First-principles data

Compound, Space group, Method, Result
orthorhombic SrLaAgTeS₂, "Cmcm, orthorhombic", r2SCAN+rVV10, hole eff. mass (a direction) 0.24 m0; hole effective mass along [001] 1.8 m0; hole effective mass along the b axis 12 m0
orthorhombic AlPSe₄, "I222, orthorhombic", r2SCAN+rVV10, hole effective mass along the b axis 1.2 m0; hole eff. mass (a direction) 1.6 m0; hole effective mass along [001] 2.2 m0
KPH2S4, I222, r2SCAN, hole eff. mass (a direction) 0.63 m0; hole effective mass along the b axis 2.0 m0; hole effective mass along [001] 3.8 m0
monoclinic LiTl₃Cl₆, "P2₁/c, monoclinic", r2SCAN+rVV10, effective mass of holes at 2° to the ab-plane normal 1.3 m0; hole effective mass along the b axis 1.6 m0; valence-band hole effective mass at an angle of 2° to a 4.3 m0